Ca2OS in I-42d | B1WC | theoretical energy band gap 4.10 eV
Ba2MgS2Br2 in I4/mmm, no. 139, biaxially strained by +1.2% in the (001) plane | DFT-PBEsol | average volume per atom 28.9 Å³ per atom
Fe4CoNi3 in P4/mmm | DFT-HSE06 | average volume per atom 11.7 Å³ per atom
rock-salt ZnS | DFT-r2SCAN | a-axis length 5.064 Å | calculated density 4.985 g/cm³ | mean nearest-neighbour (NN) spacing 2.532 Å | shortest Zn–neighbor distance in the first coordination shell 2.532 Å | longest center-to-vertex distance in the Zn coordination polyhedron 2.532 Å; vs measured: ZnS (phase not stated): density = 4.06 g/cm³ (single crystal, synthetic)
MnGe4S5 in I4 | DFT-r2SCAN (remark: not the ground state) | magnetization M 0.50 μ_B/atom
MgRuGa in Cmcm, no. 63 | DFT-r2SCAN | ΔEf -0.27 eV per atom
Ru2Co4Ag in R3m, no. 160 | DFT-PBEsol | ΔEf 0.28 eV per atom
EuPt in P63/mmc | DFT-PBEsol | longitudinal wave speed cL in a polycrystal 3.196 km/s | polycrystalline shear wave velocity 1.584 km/s | θD^el 182.0 K
FeSbSe in P2_1/c, no. 14, biaxially strained by +2.4% in the (001) plane | DFT-r2SCAN | theoretical energy band gap 0.67 eV
CSe2 in P4_2/mnm, no. 136, at a pressure of 1 GPa | rVV10 | electron effective mass m* 0.70 m0
MgZr2Mo in P4/mmm | PET-MAD-S 1.6 (machine-learned potential) | bulk modulus K 70 GPa
GaSc2N3 in Imm2, no. 44 | PET-MAD-S 1.6 (machine-learned potential) | average volume per atom 13.4 Å³ per atom
BaCuSi2 in Cmcm, no. 63 | DFT-HSE06 (remark: without LO-TO splitting) | highest optical phonon frequency at Γ 372 cm⁻¹
AgAlSe2 in P-4m2, no. 115, biaxially strained by +3% in the (001) plane | DFT-r2SCAN | optical absorption threshold at 10 per micron 2.958 eV | R at 589 nm 21.48 % | optical constant n at 589 nm 2.715 | imaginary refractive index (589 nm) 0.169 | optical constant n at 193 nm 2.255 | imaginary refractive index (193 nm) 1.877; vs measured: unstrained AgAlSe2 (chalcopyrite, I-42d): refractive index = 2.47
TiNbPb2As2 in P4mm, no. 99 | HSEsol | DOS within ~0.2 eV of EF 0.259 states/eV per atom
Sr2NiAg in P6_3/mmc, no. 194 | MACE-MPA-0 (machine-learned potential) | second-order elastic constant C44 7.23 GPa | ν_VRH 0.300 | longitudinal wave speed cL in a polycrystal 2.919 km/s | polycrystalline shear wave velocity 1.559 km/s | θD^el 160.5 K
CuZnHgBS4 in I-4, no. 82, same cell size and shape as CuZnHgBSe4 | DFT-HSE06 | electron effective mass m* 0.17 m0
Sr2Pd3CuBi4 in P-4m2, no. 115 | DFT-HSE06 | ΔEf -0.65 eV per atom
FePd2Rh in I-4m2, no. 119 | PBEsol+DMFT | largest persistent d-electron local moment in the paramagnet 2.801 μ_B | largest instantaneous d-shell magnetic moment 2.963 μ_B
Nb2WReSe8 in Pmm2, no. 25 | PBEsol+DMFT | theoretical energy band gap 0.00 eV
Cs2NpCl6 in Fm-3m, no. 225 | DFT-PBEsol | highest spin moment of any atom 2.876 μ_B | isotropic shear modulus μ (Hill approximation) 4.77 GPa | Hill-averaged Young's modulus 12.38 GPa | second-order elastic constant C44 6.30 GPa | ν_VRH 0.297 | longitudinal wave speed cL in a polycrystal 2.010 km/s
beta-Mg2Si, uniaxial strain ∥ [111]: +2.4% | DFT-r2SCAN | a-axis length 6.363 Å | calculated density 1.978 g/cm³ | mean nearest-neighbour (NN) spacing 2.740 Å | shortest Si–neighbor distance in the first coordination shell 2.740 Å | longest center-to-vertex distance in the Si coordination polyhedron 2.801 Å | mean transverse strain ε_trans -0.374 %; vs measured: unstrained Mg2Si (Fm-3m): density = 1.99 g/cm³ (300 K); unstrained Mg2Si (antifluorite, Fm-3m): a = 6.34 Å
NaBrF2 in R-3m, no. 166, at a pressure of 10 GPa | DFT-PBEsol (remark: doubtful) | orientationally averaged effective hole mass (harmonic average) 0.839 m0
CsAlS2 in C2/c, on the lattice of CsAlSe2 | DFT-PBEsol | electron effective mass m* 0.33 m0